DFT results

According to r²SCAN, GeLaSi (P6̄m2, #187) has a net magnetic moment μ of 0.00 Bohr magnetons per atom. At the r2SCAN+rVV10 level, La₆SbSn (Fm3̄m, #225) shows a net magnetic moment μ of 0.00 Bohr magnetons per atom. According to r2SCAN+rVV10, FKO₃U (I4mm, #107) has a net magnetic moment μ of 0.00 Bohr magnetons per atom. At the r2SCAN+rVV10 level, B₂KO₆Ta (Pna2₁, #33) shows a net magnetic moment μ of 0.00 Bohr magnetons per atom. At the r²SCAN level, stannite Cu₂SiTe₄Zn (I4̄2m, #121) shows a net magnetic moment μ of 0.00 Bohr magnetons per atom. According to r2SCAN+rVV10, Al₂K₂O₇Sb₂ (P3̄m1, #164) has a net magnetic moment μ of 0.00 Bohr magnetons per atom. At the r²SCAN level, Zn2SnGeO6 (R3) shows a net magnetic moment μ of 0.00 Bohr magnetons per atom. According to r²SCAN, Hg₆Th (P4/mmm, #123) has a net magnetic moment μ of 0.00 Bohr magnetons per atom. According to r²SCAN, IrRbSSe (P3m1, #156) has a net magnetic moment μ of 0.00 Bohr magnetons per atom. According to r2SCAN+rVV10, rhombohedral double perovskite Ba₂BiO₆Ta has a net magnetic moment μ of 0.00 Bohr magnetons per atom. According to optB86b-vdW, As₄Ge₃ (I4̄2m, #121) has a net magnetic moment μ of 0.00 Bohr magnetons per atom. At the r²SCAN level, MoO₄Ra (I4₁/amd, #141) shows a net magnetic moment μ of 0.00 Bohr magnetons per atom. At the r2SCAN+rVV10 level, PbSe (Cmcm, #63) shows a net magnetic moment μ of 0.00 Bohr magnetons per atom. At the r²SCAN level, Sr2NF (R-3m) shows a net magnetic moment μ of 0.00 Bohr magnetons per atom. According to r²SCAN, O₆V₂Zn (Pm, #6) has a net magnetic moment μ of 0.00 Bohr magnetons per atom. According to r²SCAN, BaNaP (P4/nmm, #129) has a net magnetic moment μ of 0.00 Bohr magnetons per atom. According to r²SCAN, Y2Pt3 (Immm) has a net magnetic moment μ of 0.00 Bohr magnetons per atom. According to r2SCAN+rVV10, Cl₆LiTl₂Y (R3̄, #148) has a net magnetic moment μ of 0.00 Bohr magnetons per atom. At the PBEsol level, CCd₆Sc₂Sn (R3̄m, #166) shows a net magnetic moment μ of 0.00 Bohr magnetons per atom. At the r²SCAN level, Na2Al2Si3O10·2H2O (Fdd2) shows a net magnetic moment μ of 0.00 Bohr magnetons per atom. According to r2SCAN+rVV10, HgSe₃Si (P4₂/mnm, #136) has a net magnetic moment μ of 0.00 Bohr magnetons per atom. According to r²SCAN, AlCSm₂Th (P4₂/mmc, #131) (remark: 4f moments left out) has a net magnetic moment μ of 0.00 Bohr magnetons per atom. According to r²SCAN, B₂SSe (P3m1, #156) has a net magnetic moment μ of 0.00 Bohr magnetons per atom. According to r²SCAN, V2WOs (Fm-3m) has a net magnetic moment μ of 0.00 Bohr magnetons per atom. At the r2SCAN+rVV10 level, AgISr (P3̄m1, #164) shows a net magnetic moment μ of 0.00 Bohr magnetons per atom. At the r2SCAN+rVV10 level, As₄Na₇Ta (P4̄3m, #215) shows a net magnetic moment μ of 0.00 Bohr magnetons per atom. According to r2SCAN+rVV10, AuKMoO₄ (Cmcm, #63) has a net magnetic moment μ of 0.00 Bohr magnetons per atom. According to r2SCAN+rVV10, AuCdCsSe₂ (Cmme, #67) has a net magnetic moment μ of 0.00 Bohr magnetons per atom. According to r2SCAN+rVV10, S₃SeV (P1̄, #2) has a net magnetic moment μ of 0.00 Bohr magnetons per atom. At the r²SCAN level, CsH₂NaS₂ (I4/m, #87) shows a net magnetic moment μ of 0.00 Bohr magnetons per atom. At the HSE06 level, GaNaO₂ (I4̄2d, #122) shows a net magnetic moment μ of 0.00 Bohr magnetons per atom. At the r²SCAN level, YRh5 (P6/mmm) (remark: the magnetic order is undecided) shows a net magnetic moment μ of 0.00 Bohr magnetons per atom.